| crystal | symmetry | case | method | remark | result | measured |
|---|---|---|---|---|---|---|
| InSe | - | nanosheet | HSE06@PBE | - | ionization potential (IP) 6.44 eV | - |
| NbScO4 | P-4m2, tetragonal | - | LDA | doubtful: it includes the strain energy of another functional's geometry | enthalpy of formation -3.40 eV atom⁻¹ | - |
| SiO2 | Ima2, orthorhombic | +0.5% (001) biaxial strain | GGA-PBEsol | - | electron effective mass m* 0.60 m₀ | SiO2 (amorphous): electron mass 0.5 m_e (film, tunnelling effective mass, thermally grown thin oxide, Fowler-Nordheim tunnelling) |
| PtLa | Cmcm, orthorhombic | - | GGA-PBEsol | - | near-Fermi-level density of states (DOS, window half-width ≈ 0.2 eV) 0.700 states/eV per atom; mean magnitude of the group velocity on the Fermi surface 5.537 10⁵ m/s; isotropically averaged Drude plasma energy 5.332 eV; orientation-averaged ρλ product 11.20 10⁻¹⁶ Ω m² | - |